According to r²SCAN, Sr$_{2}$Pt$_{3}$Au$_{4}$ (Fmmm) has a theoretical SOC-corrected band gap of 0.00 eV.

According to r²SCAN, SrMg$_{2}$SnSi (I4mm) has a theoretical SOC-corrected band gap of 0.00 eV.

At the r²SCAN level, HfCoSi (P4/nmm) shows a theoretical SOC-corrected band gap of 0.00 eV.

According to r2SCAN+rVV10, Eu$_{2}$SI (R$\bar{3}$m) has a theoretical SOC-corrected band gap of 0.00 eV.

At the r2SCAN+rVV10 level, In$_{3}$Te (I4/mmm) shows a theoretical SOC-corrected band gap of 0.00 eV.

According to r²SCAN, Au$_{7}$InGe$_{2}$ (I4/mmm) has a theoretical SOC-corrected band gap of 0.00 eV.

According to r²SCAN, Sr$_{4}$Th$_{3}$UN$_{8}$ (R$\bar{3}$m) has a theoretical SOC-corrected band gap of 0.00 eV.

According to r²SCAN, Ta14NbRh (Cmmm) has a theoretical SOC-corrected band gap of 0.00 eV.

According to r²SCAN, Y$_{4}$Mg$_{3}$Au (P4/mmm) has a theoretical SOC-corrected band gap of 0.00 eV.

According to r²SCAN, Ta4NbCr (P4/mmm) has a theoretical SOC-corrected band gap of 0.00 eV.

According to r²SCAN, Pd$_{6}$GaSb$_{2}$ (P$\bar{6}$2m) has a theoretical SOC-corrected band gap of 0.00 eV.

According to r²SCAN, Ti$_{2}$CoPt$_{9}$ (P4/mmm) has a theoretical SOC-corrected band gap of 0.00 eV.

According to HSE06, Zr2InSb3 (P-4m2) has a theoretical SOC-corrected band gap of 0.00 eV.

According to r²SCAN, CrFe2Pt (P4/mmm) has a theoretical SOC-corrected band gap of 0.00 eV.

According to r²SCAN, Pd$_{4}$AuIn (C2/m) has a theoretical SOC-corrected band gap of 0.00 eV.

According to HSE06, AgTeBr$_{4}$ (Cccm) has a theoretical SOC-corrected band gap of 0.00 eV.